tetragonal CsRbLuGaO4 (I-4), (112) surface plane by r2SCAN -> surface energy σ 0.81 J m⁻²